Calculated properties

| formula | symmetry | system | theory | result |
|---|---|---|---|---|
| Ir₅Fe | Cmmm | under uniaxial strain of -1.2% in the [100] direction | r2SCAN | longest distance from Fe to its first shell of neighbours 2.695 Å; mean transverse strain 0.398 % |
| Co₃FeCa₂Si₂P₂ | C2 | biaxially strained by -1.2% in the (001) plane | r2SCAN | longest distance from Fe to its first shell of neighbours 2.229 Å; strain normal to the (001) plane 0.498 % |
| GaFe₃ | Immm | under uniaxial strain of -1% in the [010] direction | r2SCAN | longest distance from Fe to its first shell of neighbours 3.103 Å; mean transverse strain 0.329 % |
| FeAs2 | Pnnm | at 4 GPa | r2SCAN | longest distance from Fe to its first shell of neighbours 2.344 Å; change in volume -2.484 % |
| arsenopyrite iron arsenide sulfide | - | under an applied pressure of 3 GPa | r2SCAN | longest distance from Fe to its first shell of neighbours 2.653 Å; change in volume -1.843 % |